Computed values

| compound | space group | case | method | result |
|---|---|---|---|---|
| WPdNi2Ge2 | P4mm | - | r²SCAN | unit cell dimension a 3.614 Å; unit cell dimension c 6.228 Å |
| TaNb7AsP7 | P2 | neutral Vac_Nb (site 3 of 5), 32-atom host supercell | HSE | density of states N(E) averaged over approximately E_F ± 0.4 eV 0.312 states/eV per atom |
| Ca2ScPd4Ge3 | P-4m2 | neutral N interstitial, 30-atom cell, from the pure elements | PET-OMat-S (machine-learned potential) | ΔE_f -0.04 eV |
| SrBeSbH | P3m1 | (11-20) surface, 16.8 Å film | HSE | vertical distance between the film's topmost and bottommost nuclei 16.70 Å; smallest interatomic separation 1.411 Å |